First-principles data

[DFT (LDA)] Rb2K2BeP2 (rubidium potassium beryllium phosphide) (R-3m, No. 166): hole eff. mass (directional harmonic avg.) = 1.543 mₑ, largest normal-mode wavenumber at the simulation cell's Brillouin-zone center = 878.2 cm^-1
[PBEsol+D3] SbPO4 (Cmcm) (remark: doubtful): hole eff. mass (directional harmonic avg.) = 0.605 mₑ
[SCAN+rVV10] SrPb2Te3 (P-3m1): hole eff. mass (directional harmonic avg.) = 0.239 mₑ
[HISS+SOC] In3GaP2Sb2 (Cm, No. 8): hole eff. mass (directional harmonic avg.) = 0.110 mₑ
[DFT (LDA)] Sn3Se3S2Te (P1): hole eff. mass (directional harmonic avg.) = 0.669 mₑ
[mBJ] CdHg2S2Se (R3m, No. 160): hole eff. mass (directional harmonic avg.) = 0.299 mₑ
[DFT-PBEsol] GaAl2As2Sb (Imm2, No. 44) (remark: doubtful): hole eff. mass (directional harmonic avg.) = 0.168 mₑ
[DFT-PBEsol] CaZnW2O8 (calcium zinc tungsten oxide) (I-4, No. 82) (remark: doubtful): hole eff. mass (directional harmonic avg.) = 1.984 mₑ
[DFT-r2SCAN] In4AlP4As (Imm2, No. 44): hole eff. mass (directional harmonic avg.) = 0.200 mₑ
[DFT-r2SCAN] Cs2LuAgBr6 (cesium lutetium silver bromide) (Fm-3m, No. 225): hole eff. mass (directional harmonic avg.) = 0.698 mₑ
[PBEsol+U] Mg2GeSiN4 (I-4) (remark: doubtful): hole eff. mass (directional harmonic avg.) = 1.393 mₑ
[TASK] PdGa2F6 (palladium gallium fluoride) (Fm-3m, No. 225): hole eff. mass (directional harmonic avg.) = 1.959 mₑ